Calculated properties

ωB97M-V//ωB97X-D3(BJ) gives gaseous GeH2(NCMe) (name: (acetonitrile)dihydridogermanium) (remark: not checked against measurements) a vertical ionisation energy (VIE) of 7.68 eV, an adiabatic ionization potential of 7.10 eV, an EA_ad (anion is a loosely bound fragment complex) of 0.86 eV and a vertical detachment energy of the anion (weakly bound fragments) of 1.49 eV.
ωB97M-V//ωB97X-D3(BJ) gives gaseous HfCl4(NCMe) (name: (acetonitrile)tetrachlorohafnium) (remark: not checked against measurements) a vertical ionisation energy (VIE) of 10.77 eV, an adiabatic ionization potential of 9.65 eV, an electron affinity at the fixed neutral geometry of 0.30 eV, an EA_ad of 1.21 eV and an anion vertical electron detachment energy (VEDE) of 2.89 eV.
B2GP-PLYP-D3(BJ)//ωB97X-D3(BJ) gives gaseous SF5 (name: sulfur pentafluoride) (remark: not checked against measurements) a vertical ionisation energy (VIE) of 11.63 eV, an electron affinity at the fixed neutral geometry of 2.38 eV and an anion vertical electron detachment energy (VEDE) of 5.30 eV.
PBE0-D3(BJ)//ωB97X-D3(BJ) predicts that gaseous InMe2Br (name: bromodimethylindium) (remark: not checked against measurements) has a vertical ionisation energy (VIE) of 9.20 eV, an adiabatic ionization potential of 8.71 eV, an EA_ad of 0.89 eV and an anion vertical electron detachment energy (VEDE) of 1.77 eV.
PBE0-D3(BJ)//ωB97X-D3(BJ) gives gaseous Bi(vinyl)2 (name: divinylbismuth) (remark: not checked against measurements) a vertical ionisation energy (VIE) of 6.98 eV, an adiabatic ionization potential of 6.98 eV, an electron affinity at the fixed neutral geometry of 1.12 eV, an EA_ad of 1.25 eV and an anion vertical electron detachment energy (VEDE) of 1.23 eV.
ωB97M-V//ωB97X-D3(BJ) gives gaseous Al(tBu)Cl2 (name: (tert-butyl)dichloroaluminium) a vertical ionisation energy (VIE) of 9.62 eV and an adiabatic ionization potential of 8.67 eV.
r2SCAN-D4//ωB97X-D3(BJ) gives gaseous CClBr3 (name: tribromochloromethane) (remark: this method's mean absolute error is over its lab check's limit) a vertical ionisation energy (VIE) of 9.85 eV.
CCSD(T)//ωB97X-D3(BJ) predicts that gaseous VBr (name: vanadium monobromide) (remark: not checked against measurements; not a one-electron transition, so may not be a spectrum's first strong band) has a vertical ionisation energy (VIE) of 7.43 eV.
r2SCAN-D4//ωB97X-D3(BJ) gives gaseous WS2 (name: tungsten disulfide) (remark: not checked against measurements; a ground state's spin is unsure) a vertical ionisation energy (VIE) of 8.23 eV, an adiabatic ionization potential of 8.09 eV, an electron affinity at the fixed neutral geometry of 2.14 eV and an EA_ad of 2.41 eV.
r2SCAN-D4//ωB97X-D3(BJ) predicts that gaseous ZnEt(OSiH3) (name: ethyl(siloxo)zinc) (remark: not checked against measurements) has a vertical ionisation energy (VIE) of 9.43 eV, an adiabatic ionization potential of 9.16 eV, an EA_ad of 0.25 eV and an anion vertical electron detachment energy (VEDE) of 1.26 eV.
PBE0-D3(BJ)//ωB97X-D3(BJ) gives gaseous NiOI (name: iodooxonickel) (remark: not checked against measurements; includes a large, rough spin-orbit shift) a vertical ionisation energy (VIE) of 9.64 eV.
CCSD(T)//ωB97X-D3(BJ) gives gaseous BCl(NMe2) (name: chloro(dimethylamido)boron) (remark: not checked against measurements) a vertical ionisation energy (VIE) of 7.85 eV, an adiabatic ionization potential of 6.43 eV, an electron affinity at the fixed neutral geometry of 0.17 eV, an EA_ad of 0.61 eV and an anion vertical electron detachment energy (VEDE) of 1.15 eV.
B2GP-PLYP-D3(BJ)//ωB97X-D3(BJ) predicts that gaseous HfH(NMe2)2 (name: bis(dimethylamido)hydridohafnium) (remark: not checked against measurements) has a vertical ionisation energy (VIE) of 5.82 eV, an adiabatic ionization potential of 5.66 eV, an EA_ad of 0.09 eV and an anion vertical electron detachment energy (VEDE) of 0.28 eV.
B2GP-PLYP-D3(BJ)//ωB97X-D3(BJ) predicts that gaseous GeH2(iBu) (name: dihydrido(isobutyl)germanium) (remark: not checked against measurements) has a vertical ionisation energy (VIE) of 7.80 eV, an adiabatic ionization potential of 6.85 eV, an electron affinity at the fixed neutral geometry of 0.74 eV, an EA_ad of 1.42 eV and an anion vertical electron detachment energy (VEDE) of 1.97 eV.
ωB97M-V//ωB97X-D3(BJ) predicts that gaseous Rh(SiH3) (name: (silyl)rhodium) (remark: not checked against measurements) has a vertical ionisation energy (VIE) of 8.12 eV, a first adiabatic ionization energy (cation relaxes to a rearranged structure) of 7.19 eV, an electron affinity at the fixed neutral geometry of 1.27 eV, an EA_ad of 1.40 eV and an anion vertical electron detachment energy (VEDE) of 1.50 eV.
B2GP-PLYP-D3(BJ)//ωB97X-D3(BJ) gives gaseous RuCpMe(CO) (name: carbonyl(cyclopentadienyl)(methyl)ruthenium) (remark: not checked against measurements) a vertical ionisation energy (VIE) of 7.72 eV, an adiabatic ionization potential of 7.29 eV, an electron affinity at the fixed neutral geometry of 0.92 eV, an EA_ad of 1.39 eV and an anion vertical electron detachment energy (VEDE) of 1.79 eV.
CCSD(T)//ωB97X-D3(BJ) gives gaseous AlH2(SiH3) (name: dihydrido(silyl)aluminium) (remark: not checked against measurements) a vertical ionisation energy (VIE) of 9.89 eV, an adiabatic ionization potential of 8.92 eV, an electron affinity at the fixed neutral geometry of 0.54 eV, an EA_ad of 0.82 eV and an anion vertical electron detachment energy (VEDE) of 1.40 eV.
CCSD(T)//ωB97X-D3(BJ) gives gaseous IrHCl3 (name: trichlorohydridoiridium) (remark: not checked against measurements) a vertical ionisation energy (VIE) of 9.45 eV, an adiabatic ionization potential of 9.12 eV, an electron affinity at the fixed neutral geometry of 3.16 eV, an EA_ad of 3.53 eV and an anion vertical electron detachment energy (VEDE) of 3.74 eV.
B2GP-PLYP-D3(BJ)//ωB97X-D3(BJ) gives gaseous ZnHCl (name: chlorohydridozinc) (remark: not checked against measurements) a vertical ionisation energy (VIE) of 11.51 eV, an adiabatic ionization potential of 11.27 eV, an EA_ad of 0.22 eV and an anion vertical electron detachment energy (VEDE) of 1.31 eV.
B2GP-PLYP-D3(BJ)//ωB97X-D3(BJ) predicts that gaseous HfMe(OMe) (name: methoxo(methyl)hafnium) (remark: not checked against measurements) has a vertical ionisation energy (VIE) of 6.48 eV, an adiabatic ionization potential of 6.13 eV, an electron affinity at the fixed neutral geometry of 0.15 eV, an EA_ad of 0.26 eV and an anion vertical electron detachment energy (VEDE) of 0.33 eV.
PBE0-D3(BJ)//ωB97X-D3(BJ) predicts that gaseous BH2(OtBu) (name: (tert-butoxy)borane) (remark: not checked against measurements) has a vertical ionisation energy (VIE) of 10.19 eV and an adiabatic ionization potential of 9.52 eV.
CCSD(T)//ωB97X-D3(BJ) predicts that gaseous GeMe2Et (name: ethyldimethylgermanium) (remark: not checked against measurements) has a vertical ionisation energy (VIE) of 7.22 eV, an adiabatic ionization potential of 6.24 eV, an electron affinity at the fixed neutral geometry of 0.62 eV, an EA_ad of 1.30 eV and an anion vertical electron detachment energy (VEDE) of 1.81 eV.
CCSD(T)//ωB97X-D3(BJ) gives gaseous Ge2 (name: digermanium) (remark: not checked against measurements) a vertical ionisation energy (VIE) of 7.62 eV, an adiabatic ionization potential of 7.60 eV, an electron affinity at the fixed neutral geometry of 2.05 eV, an EA_ad of 2.05 eV and an anion vertical electron detachment energy (VEDE) of 2.13 eV.
ωB97M-V//ωB97X-D3(BJ) predicts that gaseous P(NH2)3 (name: triaminophosphine) (remark: not checked against measurements) has a vertical ionisation energy (VIE) of 8.44 eV and an adiabatic ionization potential of 7.53 eV.
B2GP-PLYP-D3(BJ)//ωB97X-D3(BJ) gives gaseous GeH3(OtBu) (name: (tert-butoxy)germane) (remark: not checked against measurements) a vertical ionisation energy (VIE) of 9.75 eV and an adiabatic ionization potential of 9.12 eV.
r2SCAN-D4//ωB97X-D3(BJ) predicts that gaseous Mo(CO)3(PMe3) (name: tricarbonyl(trimethylphosphine)molybdenum) (remark: not checked against measurements) has a vertical ionisation energy (VIE) of 7.45 eV, an adiabatic ionization potential of 7.11 eV, an electron affinity at the fixed neutral geometry of 0.98 eV, an EA_ad of 1.15 eV and an anion vertical electron detachment energy (VEDE) of 1.22 eV.
CCSD(T)//ωB97X-D3(BJ) predicts that gaseous IrCl3(OH) (name: trichloro(hydroxo)iridium) (remark: not checked against measurements) has a vertical ionisation energy (VIE) of 10.40 eV, an adiabatic ionization potential of 9.31 eV, an electron affinity at the fixed neutral geometry of 4.14 eV, an EA_ad of 4.33 eV and an anion vertical electron detachment energy (VEDE) of 4.46 eV.
ωB97M-V//ωB97X-D3(BJ) gives gaseous SH(OEt) (name: ethoxohydridosulfur) (remark: not checked against measurements) a vertical ionisation energy (VIE) of 9.43 eV, an adiabatic ionization potential of 8.65 eV and an EA_ad of 0.23 eV.
ωB97M-V//ωB97X-D3(BJ) predicts that gaseous Mn(CO)5 (name: pentacarbonylmanganese) (remark: not checked against measurements; far from the other functionals) has a vertical ionisation energy (VIE) of 7.48 eV.
B2GP-PLYP-D3(BJ)//ωB97X-D3(BJ) predicts that gaseous ZrF3 (name: zirconium trifluoride) has a vertical ionisation energy (VIE) of 8.19 eV.
B2GP-PLYP-D3(BJ)//ωB97X-D3(BJ) predicts that gaseous Se(NHMe)2 (name: bis(methylamido)selenium) (remark: not checked against measurements) has a vertical ionisation energy (VIE) of 8.52 eV and an adiabatic ionization potential of 7.56 eV.
B2GP-PLYP-D3(BJ)//ωB97X-D3(BJ) predicts that gaseous CFI (name: fluoroiodomethylene) has a vertical ionisation energy (VIE) of 9.75 eV and an adiabatic ionization potential of 9.18 eV.